Cl at a subsurface interstitial site of the Ni/Si-terminated NiSi(111) surface, axes b < a < c, 1.3 Cl atoms/nm², most stable site 2.15 to 4.3 Å deep by rev-vdW-DF2 (remark: a whole plane shifted sideways, so it may depend on the slab's size; metastable, as a structure with a displaced host atom lies over 1 eV lower) → Δz of Cl from the topmost clean-surface atoms (positive outward) -2.25 Å, shortest Cl–Ni distance 2.08 Å, shortest Cl–Si distance 2.37 Å, net charge on chlorine (Bader partitioning) -0.67 e
Si₃N₄ (amorphous, 4.3 NH₂ + 4.3 NH per nm²), Al atom (bonded to 3 C, and to N of the surface) of intact adsorbed AlMe3, θ = 0.86 nm⁻² by HSE06 ΔSCF on r2SCAN+rVV10 geometries (remark: not checked against measurements; one small patch, and a learned potential made the glass; the surface is metastable, as it has a lower form) → Al 2p3/2 binding energy shift relative to Al bonded to 3 C in gas-phase trimethylaluminum -3.11 eV
formation of MoH(BH₂O)Cl₄ from MoOCl₄ and BH₃ via gas-phase addition by ωB97M-V//ωB97X-D3(BJ) (remark: not checked against measurements; a species has a lower, rearranged form) → heat of reaction ΔH at 298 K -36.2 kJ/mol, Gibbs free energy of the products relative to the reactants at 100 °C and 1 bar 8.1 kJ/mol, Gibbs free energy of the products relative to the reactants at 200 °C and 1 bar 20.6 kJ/mol, Gibbs free energy of the products relative to the reactants at 300 °C and 1 bar 33.1 kJ/mol, Gibbs free energy of the products relative to the reactants at 400 °C and 1 bar 45.4 kJ/mol
(111) face of silicon capped with chlorine atoms, reaction SiH4(g) + Cl* → H* + SiH3Cl(g) (exchange with a surface group; the two bonds swap partners) at a surface Si atom, surface supercell of 1.15 nm² by rev-vdW-DF2//r2SCAN+rVV10 (remark: not checked against measurements) → activation energy with respect to the adsorbed reactant 1.99 eV, ΔE‡ measured from the infinitely separated reactants 1.85 eV, reverse activation barrier measured from the adsorbed final state 2.10 eV, overall kinetic barrier for reaction and desorption (largest cumulative climb between any state and a later one) 1.99 eV
RuSi (Pm-3m), off-center Cl on Ru's site by DFT-PBEsol (remark: not checked against measurements) → E_f − E_f,min for Cl sites, Ru-rich limit bounded by zero native defect formation energy 1.94 eV, E_f − E_f,min for Cl sites, Si-rich limit bounded by zero native defect formation energy 0.00 eV, relative formation energy of Cl (most stable site = 0) at chemical potentials midway between the two limits 0.39 eV
isolated neutral Ti–V atom pair, lowest of the calculated electronic states by scalar-relativistic r2SCAN → ε_HOMO(R = 0.5 Å) -2.77 eV, ε_HOMO(R = 0.6 Å) -2.77 eV, ε_HOMO(R = 0.7 Å) -2.94 eV, ε_HOMO(R = 0.8 Å) -3.10 eV, ε_HOMO(R = 0.9 Å) -5.46 eV, ε_HOMO(R = 1 Å) -3.86 eV
gas-phase dissociation GaMeEt⁺ → GaMe + C2H5⁺ by ωB97M-V//ωB97X-D3(BJ) (remark: not checked against measurements) → energy change on dissociation at 0 K 3.33 eV
Cl atom loss from gaseous RuOCl₃ to form RuOCl₂ by PBE0-D3(BJ)//ωB97X-D3(BJ) (remark: not checked against measurements; a ground state's spin is unsure) → D_0 2.40 eV
t-HfO₂ (101) slab in vacuum (P42/nmc, 5 cation layers), top and bottom surfaces each with 3 NH₃ added per 45 Å², Miller indices of the 3.6 × 3.6 × 5.2 Å cell by one-shot HSE06 on r2SCAN+rVV10 orbitals and geometries (remark: not checked against measurements; it may have no barrier to the lower form; sensitive to the arrangement of H; only metastable; the k-mesh can miss a band edge) → bulk-referenced electron affinity (average of the two surfaces) -0.42 eV
oxygen vacancy near the a-Al₂O₃/a-InGaZn₄O₇ interface, layer: amorphous InGaZn₄O₇, distance from interface 1: 6.4 Å, bonded atoms: 1 Ga + 1 In + 2 Zn by HISS (remark: one site in one model; shallow levels aren't counted; a lower structure may be missing) → stable charge state at the VBM of amorphous InGaZn₄O₇ 2 e, stable charge state at the CBM of amorphous InGaZn₄O₇ 0.00 e
O at the coincidence interface of Cu(111) with N-terminated WC-type TaN(0001), one solute atom per 0.66 nm², matched at 4:3 surface cells, rotated by 30°, TaN strained by -0.6% and -0.6% by DFT (r2SCAN) (remark: this method missed its lab check; an idealized interface, with no sites tried inside the TaN; the fracture surfaces are metastable; the host has moments that may be an artifact) → Rice-Wang ΔW_sep per solute, solute retained on the cleaved TaN surface (< 0 embrittling) -3.43 eV, areal change in work of separation caused by the solute (negative if embrittling), solute on the TaN fracture surface -0.83 J m-2
Cl on O's site in amorphous In-Ga oxide (In:Ga = 1:1), at an O site originally bonded to Ga at 1.83 Å, In at 2.09 Å, In at 2.10 Å, Fermi level at the conduction band minimum, against ½Cl2 and ½O2 by HISS (remark: a learned potential made the glass; not checked against measurements; one site in one model) → energy required to form the defect in charge state +1 2.63 eV
zinc blende GaN with Gd on 50% of the cation sites, stress-free, one quasi-random Ga24Gd24N48 cell by DFT (LDA) (remark: not checked against measurements) → lattice constant a 4.841 Å
amorphous phase of In-Ga-Zn-O with 2:1:2 cation stoichiometry, H atom (neighbours Ga at 1.54 Å (which has 3 O); nearest O at 2.49 and 2.53 Å) at an O vacancy holding one H (charge +1; as H on metal; the missing O was bonded to 1 In and 2 Ga; nearest metals Ga at 2.1 Å, Ga at 2.4 Å, In at 2.7 Å, Zn at 3.2 Å and Zn at 3.2 Å) by HSE06 on r2SCAN geometries (remark: such values missed their lab check, which had only other elements; a learned potential made the glass) → ²H quadrupole coupling constant C_Q 0.089 MHz, quadrupolar asymmetry parameter ηQ 0.08
diamond(111), with one H on each top C atom, reaction C-H* + MoO2Cl2 → C-MoO2Cl* + HCl (ligand exchange on a hydrogen-ended surface), surface supercell of 0.88 nm² by HSE06-D3(BJ)//r2SCAN+rVV10 (remark: not checked against measurements; its electronic state is in doubt) → pre-reaction adsorption energy, negative when bound -0.40 eV
gaseous SnMe3(NSi2H6)⁻, doublet, anion of: (disilylamido)trimethyltin by ωB97X-D3(BJ) (remark: the ion is at best metastable) → max. bond angle C-Sn-N 164 °
Ir(Me-amd)(CO)2 adsorbed on Ir(111), Me-amd: N,N'-dimethylacetamidinate by RPBE//rev-vdW-DF2 (remark: the same calculation in rev-vdW-DF2 missed its lab check) → chemisorption or physisorption energy (negative if bound) -1.46 eV, formation energy relative to Ir(s), CH₄(g), NH₃(g), H₂O(g) and H₂(g) 8.23 eV
gaseous FeI(CO)2, name: dicarbonyliodoiron by ωB97M-V//ωB97X-D3(BJ) (remark: not checked against measurements; spin-contaminated; probably a little low, as the bonds to iodine come out too short) → E(neutral) − E(anion) with both at the neutral equilibrium geometry 1.48 eV, negative-ion vertical detachment energy 2.49 eV
the gas-phase dissociative ionization e⁻ + NI3 → NI2 + I⁺ + 2 e⁻ by PBE0-D3(BJ)//ωB97X-D3(BJ) (remark: not checked against measurements) → 0 K thermochemical threshold energy 11.24 eV
amorphous Ga-Zn-O with Ga:Zn = 2:1, O atom (bonded to 2 Ga and 2 Zn; to 2 Ga and 1 Zn without the defect; 3.72 Å from the defect) at interstitial H (charge +1; as a hydroxyl; nearest metals Zn at 2.3 Å, Ga at 2.4 Å, Zn at 2.6 Å, Zn at 2.8 Å and Ga at 3.1 Å) by HSE06 on r2SCAN geometries (remark: such values missed their lab check; a learned potential made the glass) → ¹⁷O NMR quadrupolar coupling parameter C_Q -4.19 MHz
gas-phase DEA channel MgBr(OH) + e⁻ → MgBr⁻ + OH by B2GP-PLYP-D3(BJ)//ωB97X-D3(BJ) (remark: not checked against measurements) → 0 K thermochemical threshold energy 3.01 eV
a 7-layer stack of MoS2 in AbA BcB CaC AbA BcB CaC AbA stacking, sites lettered from the bottom, anions in capitals by optB86b-vdW (remark: not checked against measurements) → VB edge position relative to E_vac on the upper side -5.590 eV, CBM vs. vacuum (top surface) -4.778 eV
perovskite SrTiO3, stress-free, space group R3c, pseudocubic axes a ≤ b ≤ c, single domain at 0 K and fixed strain by DFT-PBEsol (remark: the same calculation in r2SCAN+rVV10 missed its lab check; functionals disagree on whether it's polar; the soft mode is very sensitive to the pseudopotentials; seems to include a switch that may be irreversible; the cell is polar, so this may be a frozen ferroelectric's response; its symmetry isn't settled; omits the quantum motion that keeps real SrTiO3 non-polar) → c-axis relative permittivity between −1 and +1 MV/cm 267, P_ind (1 MV/cm, c axis, stiffer polarity) 10.73 μC/cm2, stored energy density at 1 MV/cm along c (stiffer field polarity) 4.30 J/cm³, induced polarization at 1 MV/cm in the softer direction along the c axis 36.39 μC/cm2, U_stored (E = 1 MV/cm, E ∥ c, softer polarity) 5.44 J/cm³
TaC (Fm-3m), Pt migration by the vacancy mechanism, on C's site, paired with a vacancy of C by DFT (r2SCAN) (remark: not checked against measurements) → impurity–vacancy binding energy (positive if attractive) 0.12 eV